FeAl (iron monoaluminide) (P4/mmm), (210) surface plane / DFT-r2SCAN / surface energy: 2.06 J/m²
Sc-Zr-Ta-Os compound Sc₅Zr₂Ta₃Os₁₀ (C2/m), (101̄) surface plane / DFT-r2SCAN / surface energy: 3.01 J/m²
LaBaSiO₃N(001) surface (Pnma) / DFT-r2SCAN / surface energy: 0.97 J/m²
Ti2AgC (P-3m1), (0001) surface / DFT-r2SCAN / surface energy: 0.80 J/m²
titanium gallium aluminum germanide (Ti₂GaAl₄Ge) (C2/m), (312̄) surface plane / DFT-PBEsol / surface energy: 1.52 J/m²
Ga₅O₆N(401) surface (C2/m) / r²SCAN+rVV10 / surface energy: 1.33 J/m²
silver aluminum tin selenide (AgAlSnSe₄) (I4̄), (001) surface plane / DFT-r2SCAN / surface energy: 0.50 J/m²
Ta-Co-Rh compound Ta₂Co₃Rh₃ (Im3̄m), (100) surface plane / DFT-r2SCAN / surface energy: 2.70 J/m²
Mo-Ni-Pt compound Mo₃NiPt₂ (Pmmn), (001) surface plane, no spin / DFT-r2SCAN / surface energy: 2.36 J/m²
Sr2Sc3Ge4 (Pnma), (010) surface / DFT-r2SCAN / surface energy: 0.89 J/m²
copper sulfide (Cu₇S₄) (P1), (102̄) surface plane / DFT-r2SCAN / surface energy: 0.28 J/m²
LaAlWO6 (P-31c), (10-12) surface / DFT-r2SCAN / surface energy: 0.99 J/m²
NiSi₂ (nickel disilicide) (Fm3̄m), (111) surface plane, no spin / DFT-r2SCAN / surface energy: 1.14 J/m²
Sc2Mg3Pb3 (P63/mcm), (11-22) surface / DFT-r2SCAN / surface energy: 0.75 J/m²
Ti-Ta-Os compound TiTaOs₂ (Fm3̄m), (110) surface plane / DFT-r2SCAN / surface energy: 2.40 J/m²
ZnSiS₃(021) surface (C2/m) / DFT-r2SCAN / surface energy: 0.24 J/m²